formula & space group & functional & result \\
\hline
defect stannite HgGa2S4(001) slab & - & HSE06, with the vacuum from r2SCAN+rVV10 & ionization energy (HSE06) 6.10 eV; HSE06 electron affinity of the most stable surface 3.53 eV \\
CuSc2PS2 & R3m & DFT-r2SCAN & net magnetic moment μ 0.0 Bohr magnetons per atom \\
YPdPb(111) slab & F-43m & r2SCAN+rVV10 & specific surface energy 1.3 J m-2 \\
HgIBr & Pmmn & rev-vdW-DF2 & heat of formation -0.3 eV atom⁻¹ \\
TlPb2Cl7 & P21/m & r2SCAN+rVV10 & cell volume per atom 28 A^3/atom \\
ThScGe4 & Amm2 & DFT-r2SCAN & cell volume per atom 21 A^3/atom \\
SrCa2Sb2 & P-3m1 & DFT-r2SCAN & heat of formation -1.3 eV atom⁻¹ \\
Cs2Pt3Ge2Si2 & I222 & DFT-HSE06 & computed band gap 0.0 eV \\
Zr2GaGeN & P3m1 & DFT-r2SCAN & heat of formation -0.9 eV atom⁻¹ \\
RbLaCu2Sb2 & P-3m1 & DFT-r2SCAN & cell volume per atom 28 A^3/atom \\
GaAlSiO5 & P-1 & DFT-r2SCAN & heat of formation -2.8 eV atom⁻¹ \\
HoNi4Sb2 & P42/mnm & DFT-r2SCAN & heat of formation -0.4 eV atom⁻¹ \\
O in Al39Ga8In1N48 & - & HSE (32% exact exchange) & E − E(unstrained binaries) 16 meV per cation \\
MgRh2Sn3 & R3m & DFT-r2SCAN & heat of formation -0.5 eV atom⁻¹ \\
BaCaPt & I4/mmm & DFT-PBE & volumetric mass density 6.53 g/cm3; signed distance to the hull of all other phases (positive above) 54 meV atom⁻¹; cohesive energy (E_coh) 3.75 eV atom⁻¹; total DOS at the Fermi energy 0.44 per eV per atom \\
olivine-type Mg2SnSe4 & - & DFT-HSE06 & computed band gap 2.4 eV \\
silicon–germanium containing 30% germanium and 10^18.65 boron atoms/cm³, annealed at 725 °C following growth at 900 °C in a hydrogen ambient of 10^−1.5 bar & - & HSE (25% exact exchange in Si, 33% in Ge) & acceptor depth 0.0221 eV \\
ZrIr2Si2 & P4/nmm & DFT-r2SCAN & volumetric mass density 11.24 g/cm3; cohesive energy (E_coh) 6.86 eV atom⁻¹; total DOS at the Fermi energy 0.546 per eV per atom \\
MnFeCo4Ge2 & Amm2 & DFT-r2SCAN & net magnetic moment μ 1.4 Bohr magnetons per atom \\
Mg impurity in Al12Ga24N36 & - & HSE06 level and multiphonon plus radiative capture, with detailed balance & peak temperature in the DLTS spectrum 156 K \\
Cs2Ba8Pt3Au7 & Amm2 & DFT-PBE & cohesive energy (E_coh) 3.39 eV atom⁻¹; total DOS at the Fermi energy 0.54 per eV per atom \\
D022 NbPd3 & - & DFT-PBE & net magnetic moment μ 0.0 Bohr magnetons per atom \\
BaPd2(0001) slab & P6/mmm & DFT-PBE & workfunction 1.8 eV \\
BeInGaTe4 & I-4 & DFT-HSE06 & computed band gap 1.6 eV \\